First-principles data

Nb(CH3)3Cl2 + CH3OH → Nb(CH3O)(CH3)3Cl + HCl (gas-phase protonolysis)
functional: transition-state theory with Eckart tunneling on CCSD(T)//ωB97X-D3(BJ)
remark: the same calculation in ωB97M-V missed its lab check on rates; its basis overbinds saddles with such heavy atoms, so the barrier is probably too low
log10(k_∞/cm³ molecule⁻¹ s⁻¹) at 100 °C: -17.2
log10(k_∞/cm³ molecule⁻¹ s⁻¹) at 200 °C: -16.6
log10(k_∞/cm³ molecule⁻¹ s⁻¹) at 300 °C: -16.1
log10(k_∞/cm³ molecule⁻¹ s⁻¹) at 400 °C: -15.7

near-interfacial V_O in an amorphous La2O3/SiO2 bilayer, both layers amorphous, 3.3 Å into the amorphous SiO2 from interface 1, at a site bonded to 2 Si
functional: HISS
remark: one site in one model; not converged with the cell's size; the same calculation in HSE06 missed its lab check
Fermi level above the amorphous La2O3 VBM at which charge states 0 and -2 have equal formation energy: 4.41 eV